formula & symmetry & system & method & result \\
\hline
β-gallia & #12 & fluorine-magnesium pair (F(O)–Mg(Ga)), charge +1, spin 1/2, on the O site with 3 Ga at a mean 1.91 Å and the Ga site with 6 O at a mean 2.00 Å, about C1 symmetry, nucleus: Ga with 6 O at 1.93 to 2.11 Å, 2.11 Å from the atom with the most spin & r2SCAN on HSE06 geometries & e²qQ/h for ⁶⁹Ga 17.6 MHz; ∫(ρ↑ − ρ↓) dV over the atom's Voronoi cell -0.006 electrons \\
wurtzite gallium mononitride & #186 & gallium-site cobalt, charge +1, spin 5/2, about C3v symmetry, nucleus: Ga with 4 N at 1.94 to 1.96 Å, 5.2 Å from the atom with the most spin & HSE06 & e²qQ/h for ⁶⁹Ga 5.65 MHz; asymmetry parameter of the electric-field-gradient (EFG) tensor 0.00; ∫(ρ↑ − ρ↓) dV over the atom's Voronoi cell -0.001 electrons; local p-channel spin population (PAW-sphere projection) -0.001 electrons \\